With r2SCAN, we obtain for Al dopant on the Si lattice site at the Shockley partial with 90° between its line and Burgers vector in cubic Si (space group Fd-3m) (Burgers vector 1/6⟨112⟩, line along ⟨110⟩, glide plane (111), core structure: glide set, with the single-period reconstruction, one defect per 15.4 Å of line) an Al nearest-neighbour distance at the dislocation core (q = -1) of 2.43 Å, a Löwdin atomic charge of Al at the dislocation core (defect charge state -1) of 0.04 e, a distance from the dislocation core center to the most stable site, q = -1 of 3.5 Å and an excess Voronoi volume, in the undecorated dislocation core, of the lowest-energy site for defect charge -1 of 6.3 %.